DFT results

HSE06 predicts that rhombohedral Sn₃Ge₁₂Si [R3m, #160] ((0001) plane strained biaxially by -0.8%) has a computed band-gap energy of 0.00 eV. PBEsol predicts that tetragonal WRh₄Al₃ [I4/mmm, #139] has an average volume per atom of 13.8 Å³/atom. SCAN predicts that orthorhombic HfBi₂Sb [Cmc2₁, #36] (remark: doubtful: it includes the strain energy of another functional's geometry) has an E_f of -0.13 eV per atom. r2SCAN gives tetragonal V₂PdAu [P4/mmm, #123] an E_f of -0.09 eV per atom. rVV10 predicts that monoclinic C₁₈H₁₀Cl₂N₂O₄ [P2₁/c, #14] (at 6 GPa) (remark: without LO-TO splitting) has a highest-frequency Γ mode without LO–TO splitting of 3230 cm^-1. sX-LDA predicts that Cd3Be5S4Se4 [P3m1] (at 4 GPa) has a computed band-gap energy of 1.27 eV. rVV10 predicts that monoclinic C₂H₆Mg [P2₁/c, #14] has an average volume per atom of 8.9 Å³/atom. r2SCAN+rVV10 predicts that 6R-TaSe₂ ((0001) plane strained biaxially by +0.5%) has a N(E) within ~0.2 eV of EF of 0.605 states/eV per atom, an E(ε) − E(0) of 0.695 meV/atom and an average in-plane stress (tensile positive) of 0.981 GPa. LDA gives tetragonal ZrAu₄ [I4/m, #87] ((001) plane strained biaxially by +2%) a N(E) within ~0.2 eV of EF of 0.361 states/eV per atom. HSE06+D3(BJ) gives triclinic C₂₀H₂₀S₂ [P1̄, #2] (remark: without LO-TO splitting) a highest-frequency Γ mode without LO–TO splitting of 3209 cm^-1. HSE06 gives monoclinic Hf₂PtGe [P2₁/m, #11] ((001) plane strained biaxially by +1.5%) a N(E) within ~0.2 eV of EF of 0.460 states/eV per atom, an E(ε) − E(0) of 6.696 meV/atom and an average in-plane stress (tensile positive) of 3.561 GPa. r2SCAN gives orthorhombic Cs₂Ag₂ZrSe₄ [C222, #21] a mh* (harmonic average over directions) of 0.810 m0. r2SCAN+D3(BJ) gives monoclinic C₄O₂Se₄ [P2₁/c, #14] a computed band-gap energy of 2.63 eV. HSE06 predicts that tetragonal MoCo₄Al₅ [P4/mmm, #123] has a computed band-gap energy of 0.00 eV. HSE06@PBE gives monoclinic Sb₂STe₂ [Cm, #8] a computed minimum direct band gap of 0.817 eV. GW (G0W0@HSE06) predicts that trigonal CaAg₂S₂ [P3̄m1, #164] (at 20 GPa) has a computed minimum direct band gap of 2.367 eV and a 50th-percentile optical transition energy of 6.921 eV.